Computed values

Si(100)-(2×1), with one H on each dimer atom, reaction Si-H* + Ga(NMe2)3 → Si-Ga(NMe2)2* + HNMe2 (ligand exchange on a hydrogen-ended surface), 1.18 nm² cell | transition-state theory on rev-vdW-DF2//r2SCAN+rVV10 (remark: not checked against measurements) | log10 of the rate constant of crossing the barrier in s⁻¹ (from the adsorbed state, 100 °C) 5.1 | log10 of the rate constant of crossing the barrier in s⁻¹ (from the adsorbed state, 200 °C) 6.8 | log10 of the rate constant of crossing the barrier in s⁻¹ (from the adsorbed state, 300 °C) 7.9 | log10 of the rate constant of crossing the barrier in s⁻¹ (from the adsorbed state, 400 °C) 8.7
Al adatom on Mo(110) precovered with 14.3 Al atoms per nm², in-plane cell area 1.75 nm² | r2SCAN+rVV10//rev-vdW-DF2 (remark: the same calculation in rev-vdW-DF2 missed its lab check on clean surfaces) | formation energy (against Al(s)) -0.08 eV
CO on β-Si3N4(0001) with 6.0 H atoms bonded to surface Si and 6.0 NH groups per nm², not dissociated, surface concentration 0.67E14 cm-2 | r2SCAN+rVV10 (remark: not checked against measurements) | adsorption energy (negative if bound) -0.14 eV
intermediate complex in the ligand exchange WHCl4 + BH3 → WH2Cl3 + BH2Cl in the gas phase, doublet, with both the old and the new bonds, off the path | ωB97M-V//ωB97X-D3(BJ) (ωB97X-V for some structures) (remark: not checked against measurements; strong spin-orbit coupling is left out) | enthalpy at 298 K relative to the separated reactants -85.2 kJ/mol
a 6-layer stack of WS2 in AbA BcB AbA BcB CaC AbA stacking, sites lettered from the bottom, anions in capitals | r2SCAN+rVV10 (remark: not checked against measurements) | valence band maximum relative to the vacuum above (at Γ) -5.403 eV | share of the valence band maximum on layer 1 from the bottom 1 % | share of the valence band maximum on layer 2 from the bottom 6 % | share of the valence band maximum on layer 3 from the bottom 14 % | share of the valence band maximum on layer 4 from the bottom 30 % | share of the valence band maximum on layer 5 from the bottom 36 %
Al(CH₃CH(CH₂)CH₃)2Cp/RuAl(110) (Al/Ru termination) | r2SCAN+rVV10//rev-vdW-DF2 (remark: the same calculation in rev-vdW-DF2 missed its lab check; an adsorbate's ring lies on the surface, and has nearly left its metal; the slab's lower magnetic state isn't used) | formation energy (against Al(CH3CH(CH2)CH3)2Cp(g)) -3.86 eV | formation energy (against Al(s), CH4(g) and H2(g)) 8.40 eV
SiO2 on Si0.75Ge0.25(001) coherently strained to Si, Si dangling bond (backed by two Si and one Ge, a centre of the Pb family) near the interface, 0.9 Å into the Si0.75Ge0.25 from interface 1, total charge 0, reaction: Si-H + NH3 → Si-NH2 + H2 | RPBE (remark: one path at one site in one model; not checked against measurements) | energy of the initial state relative to the neutral passivated site alone and NH3 in the gas 0.67 eV | energy of the transition state relative to the neutral passivated site alone and NH3 in the gas 1.96 eV | energy of the final state relative to the neutral passivated site alone and NH3 in the gas 0.82 eV
Si0.5Ge0.5(100) surface with OH bound to the Si atom and H to the Ge atom of each dimer, on alternating sides of the row, F atom (bonded to Cl; accepting an H bond from O; one of 3 alike) of intact adsorbed ClF3, θ = 0.82 nm⁻² | PBEsol ΔSCF on r2SCAN+rVV10 geometries (remark: not checked against measurements; one random arrangement of the alloy; at best metastable, as a reacted form is lower; less sure, as electrons probably drifted into a level that the hole pulls down) | core-level F 1s binding-energy shift (relative to F bonded to Cl in gaseous ClF3, a mean over 3 such atoms) -4.85 eV
gaseous Rh(cyclo[C(CHCH3)CHCHCHCH])(CO)2 | ωB97M-V//ωB97X-D3(BJ) | ground-state spin multiplicity 2
a-InGaZnO4 model prepared by cooling at 3 K/ps, O atom (bonded to 2 In and 1 Ga; 3.57 Å from the defect) at interstitial H (charge -1; as a hydroxyl; nearest metals Zn at 2.5 Å, In at 2.6 Å, In at 2.7 Å, In at 2.7 Å and In at 2.7 Å) | DFT (r2SCAN) (remark: not checked against measurements; a learned potential made the glass; metals trap two of the electrons, and in HSE06 such forms are almost never as stable as charge +1; includes a lasting rearrangement of the glass; without the cell's charged background, about 0.2 eV higher per unit of positive charge; with the core hole its sign may differ) | initial-state O 1s binding-energy shift (relative to its element's mean in the defect-free film) -0.20 eV | initial-state O 1s binding-energy shift (relative to the same atom without the defect) -0.04 eV
N2OSi2 [Cmc2_1], interstitial Co atom (Co_i), most stable configuration on the diffusion path | DFT-PBEsol (remark: a rival form or path lies close; the supercell may bias an open shell's anisotropy; not checked against measurements) | lowest principal value of the elastic dipole (positive if it expands the crystal) (charge +1, Fermi level at the valence band top) -9.1 eV | middle principal value of the elastic dipole (positive if it expands the crystal) (charge +1, Fermi level at the valence band top) -7.8 eV | highest principal value of the elastic dipole (positive if it expands the crystal) (charge +1, Fermi level at the valence band top) -4.5 eV
AlN, C-Ti pair (C_N–Ti_Al), charge +1, spin 1/2, about C3v symmetry, nucleus: C with 1 Ti at 1.97 Å and 3 Al at 1.98 Å, part of the defect and with the most spin | PBEsol on HSE06 geometries | isotropic ¹³C hyperfine coupling a 40.8 MHz | axial ¹³C hyperfine coupling b (A∥ = a + 2b) 47.7 MHz | net spin on the atom (in its Voronoi cell) 0.514 electrons
non-crystalline In-Ga oxide of metal composition In:Ga = 2:1, O atom (bonded to 2 In and 2 Ga; 3.95 Å from the defect) at interstitial H (charge +1; as a hydroxyl; nearest metals In at 2.5 Å, In at 2.7 Å, In at 2.7 Å, In at 2.8 Å and In at 2.9 Å) | HSE06 on r2SCAN geometries (remark: such values missed their lab check; a learned potential made the glass) | quadrupole coupling C_Q of ¹⁷O 2.88 MHz
clean GaP(001) (2×4) surface reconstructed with mixed dimers, reaction Si2H6(g) → SiH3* + SiH3* (dissociative adsorption; SiH3 goes to the Ga atom and SiH3 to the P atom) at the two atoms of one dimer (bare Ga and bare P), in-plane supercell area of 2.36 nm² | rev-vdW-DF2//r2SCAN+rVV10 (remark: not checked against measurements) | adsorption energy before reaction (negative if bound) -0.38 eV | reaction energy (from the separated reactants to the product, at the best site found) -1.16 eV
hydroxylated monoclinic HfO2 (-111) facet with 2.3 terminal OH and 2.3 μ-OH groups per nm², surface Hf atom (bonded to 6 O, and to N of the adsorbate; 1.5 Å below the adsorbate-free surface's top heavy atom) beside the adsorbed product of the step O-H* + Ta(NMe2)5 → O-Ta(NMe2)4* + HNMe2, θ = 0.76 nm⁻² | r2SCAN on r2SCAN+rVV10 geometries (remark: the product may have lower forms) | Bader charge of Hf (ground state) 2.65 e | Bader charge of Hf (with the core hole, counting its charge) 2.76 e
HCl-induced Ti–N bond rupture in the oxidized titanium nitride surface model TiF3-NHTi(OH)3 under aqueous conditions, 3 additional explicit water molecules, 1 M preassociated etchant, incoming ligand binds to the metal first | ωB97M-V/C-PCM//B3LYP-D4 (remark: this method missed its lab check; the metal has fewer neighbors than in many solids, so may react far more easily than its film; the metal may hold too few waters; ωB97M-V's barriers on metals are below measured ones; forms with a further bridge, which can be much lower, were left out) | Gibbs energy barrier at 25 °C (largest rise from the reactants or any minimum reached first) 35.6 kJ/mol | log10 of the Eyring rate per bond in s⁻¹ (25 °C, 1 mol/L of preassociated etchant) 6.6
oxygen-vacancy–nitrogen complex near the interface of an amorphous Al2O3 film on amorphous In3GaZn2O8, 6.7 Å from interface 2 on the amorphous In3GaZn2O8 side | HISS (remark: one site in one model; includes a wider rearrangement of the stack; an unsure charge correction; its depth differs with its charge; the same calculation in HSE06 missed its lab check) | transition level above valence band of amorphous In3GaZn2O8 (+5/+4) 1.06 eV
bare (0001) surface of α-Al2O3, Cl atom (in Cl2Si; bonded to Si, and to Al of the surface; Cl-Si 2.35 Å, Cl-surface Al 2.28 Å) of the adsorbed product of the step SiCl3* → SiCl2* + Cl* (earlier: Si2Cl6 dissociates at its bond to SiCl3; SiCl3 = trichlorosilyl), θ = 0.73 nm⁻² | PBEsol ΔSCF on r2SCAN+rVV10 geometries (remark: its lab check passed, but had no case like this; the product may have lower forms) | core-level Cl 2p3/2 binding energy (from the vacuum level of the adsorbate-free surface, calibrated to one measured line) 205.18 eV
W diffusion along the Σ7 (0001) twist grain boundary in hcp Ru | DFT (r2SCAN) (remark: this method missed its lab check) | segregation energy from its most stable site in bulk Ru (negative if bound) -0.13 eV
amorphous phase of In-Ga-Zn-O with 4:1:1 cation stoichiometry, Ga atom (bonded to 4 O; to 5 O without the defect; 2.64 Å from the defect) at interstitial H (charge +1; as a hydroxyl; nearest metals Ga at 2.3 Å, Ga at 2.6 Å, In at 2.7 Å, Zn at 3.2 Å and In at 3.2 Å) | DFT (r2SCAN) (remark: such values missed their lab check; a learned potential made the glass) | quadrupole coupling C_Q of ⁷¹Ga 17.3 MHz | field-gradient asymmetry η 0.80
reaction Ti(N(CH3)2)3(Cp)* → Ti(CH3NCH2)(N(CH3)2)2(Cp)* + H* on Si-terminated C49-TiSi2(021) (axes a < c < b) | harmonic transition-state theory on RPBE//rev-vdW-DF2 (remark: the reactant is unbound in this method, so this means little) | log10 of the forward rate constant in s⁻¹ (200 °C) 11.9 | log10 of the forward rate constant in s⁻¹ (300 °C) 12.1 | log10 of the forward rate constant in s⁻¹ (400 °C) 12.1
adsorbate-free hexagonal La2O3(0001), etch step *OH + *OH → *O + H2O(g) (H2O forming from OH and a neighbouring OH; once the site has reacted with 2 HF), simulation cell of 1.20 nm² | r2SCAN+rVV10 (remark: not checked against measurements; a higher saddle may lie on the way; other bonds change too; the initial surface may have a lower form; the saddle covers only a later part of the step; the saddle covers only part of the step) | reverse barrier (from the adsorbed products) 0.27 eV
hydroxylated wurtzite ZnO(0001), with 5.6 bridging OH per nm², ordered monolayer of the silanetriol C8H20O3Si (O-H* + R-Si(OH)3 → O-Si(OH)2R* + H2O, R = octyl), 3.7 molecules per square nanometre, with 2 in the computational cell | rev-vdW-DF2 (remark: this kind of calculation missed its lab check; the polar slab has an unscreened field; the silanes aren't cross-linked; protons moved, so the layer isn't quite the equation's product; includes a rearrangement of the surface) | monolayer thickness (from the uncoated surface's top atom to the molecules', not counting H) 9.2 Å
w-Al0.67Sc0.33N(0001) capacitor (Pt(111) electrodes, shorted, V = 0), 8 cation planes thick, ordered alloy with zigzag chains of the rarer cation, fcc Pt strained to fit the film, abrupt single-domain model, with Hf in place of all the outermost cations at its top interface | LDA on r2SCAN+rVV10 geometries (remark: not checked against measurements) | difference between the polarities in the two interfaces' mean electron barrier (polarized up minus down) -0.83 eV | energy difference between the polarities (polarized up minus down) -1.07 J/m²
Rh [Fm-3m], interstitial H paired with Ti substituting for Rh, cell with 108 lattice sites, defect–defect distance 3.31 Å, 3 bridging host atoms, H 6-fold coordinated to Rh | RPBE on rescaled r2SCAN geometries (remark: not checked against measurements) | binding energy (positive if they attract) 0.042 eV
GeSe2 in the amorphous state, one H2O molecule, diffusion bottleneck in a single cell, its center 2.38 Å from the closest atom of the guest-free glass, closest contact d(H–Se) = 2.55 Å | PBE0-D3(BJ) on r2SCAN+rVV10 geometries (remark: not checked against measurements; a learned potential made the glass) | barrier to permeation (highest point of the easiest path through the glass, relative to the free gas) 0.13 eV | barrier to diffusion (highest point of the easiest path through the glass, relative to the lowest site) 0.69 eV
W diffusion along the Σ3 (111)[1-10] symmetric tilt grain boundary in fcc Ir | DFT-PBEsol (remark: the same calculation in r2SCAN missed its lab check) | migration barrier of the pair of substitutional W and a vacancy on Ir sites (along [1-10]) 3.00 eV | migration barrier of the pair of substitutional W and a vacancy on Ir sites (along [11-2]) 3.00 eV
AlNi [Pm-3m], atomic hydrogen adsorbed on the (110) surface, surface: vicinal (5 4 -1) (no reconstruction), step-edge direction: [1-11], terrace width: 10.5 Å, coverage: 1 H per 9.9 Å of step | DFT-PBEsol (remark: the same calculation in r2SCAN+rVV10 missed its lab check; the binding is too near zero to tell its sign) | binding energy to the step (from its best terrace site to its best step site, positive if it gathers at steps) 0.05 eV | change in the step energy per length (on moving the H from the terrace to the step) -5 meV/Å | log10 of the ratio of its best step site's occupancy to its best terrace site's (dilute Boltzmann estimate at 25 °C) 0.8 | log10 of the ratio of its best step site's occupancy to its best terrace site's (dilute Boltzmann estimate at 200 °C) 0.5 | log10 of the ratio of its best step site's occupancy to its best terrace site's (dilute Boltzmann estimate at 400 °C) 0.3
amorphous phase of In-Ga-Zn-O with 5:1:6 cation stoichiometry, In atom (neighbours O at 2.04, 2.05 and 2.31 Å; H at 2.13 Å; nearest metal Zn at 2.97 Å; 2.1 Å from the defect) with the most spin in its sphere at an O vacancy holding one H (charge 0; as H on metal; the missing O was bonded to 1 In, 1 Ga and 1 Zn; nearest metals Ga at 2.0 Å, In at 2.1 Å, Zn at 2.5 Å, Zn at 3.3 Å and Zn at 3.7 Å) | HSE06 on r2SCAN geometries (remark: not checked against measurements; a learned potential made the glass; it may ionize in a larger cell; this method's Ga and In couplings were 30 to 70% too small in two measured radicals; the isotropic part lacks core polarization; this form is never the stable one in HSE06) | isotropic ¹¹⁵In hyperfine coupling 5334 MHz | principal ¹¹⁵In hyperfine value (smallest in size) 5227 MHz | principal ¹¹⁵In hyperfine value (middle in size) 5233 MHz | principal ¹¹⁵In hyperfine value (largest in size) 5541 MHz
O vacancy with 2 added H atoms near the amorphous Al2O3/amorphous SiO2 interface, 2.6 Å from interface 1 on the amorphous Al2O3 side | TASK (remark: one site in one model; shallow levels aren't counted; the passivant doesn't stay bonded at the defect; includes a wider rearrangement of the stack) | stable charge with the Fermi level at the VBM of amorphous Al2O3 4 e | stable charge with the Fermi level at the CBM of amorphous Al2O3 0.00 e
amorphous phase of In-Ga-Zn-O with 1:2:1 cation stoichiometry, Ga atom (neighbours O at 1.84, 1.90 and 1.96 Å; nearest metal Zn at 3.18 Å; 1.79 Å from the defect) with the most spin in its sphere at an O vacancy holding one H (charge 0; as H on metal; the missing O was bonded to 1 In, 1 Ga and 1 Zn; nearest metals Ga at 1.8 Å, Zn at 2.2 Å, In at 2.5 Å, Zn at 3.2 Å and Ga at 3.2 Å) | DFT (r2SCAN) (remark: not checked against measurements; a learned potential made the glass; this method's Ga and In couplings were 30 to 70% too small in two measured radicals; the isotropic part lacks core polarization; this form is never the stable one in HSE06) | isotropic ⁶⁹Ga hyperfine coupling 2864 MHz | principal ⁶⁹Ga hyperfine value (smallest in size) 2804 MHz | principal ⁶⁹Ga hyperfine value (middle in size) 2804 MHz | principal ⁶⁹Ga hyperfine value (largest in size) 2986 MHz
bixbyite O3Y2, N-vacancy pair (N_O–V_Y), charge +1, C1 symmetry, local vibrational mode: the 3rd highest of 3 found about its light atoms | RPBE at r2SCAN's lattice (remark: its lab check passed, but had no case like this; the defect has a further local mode, which wasn't calculated; may lie within the host's longitudinal optical band) | harmonic wavenumber 619 cm-1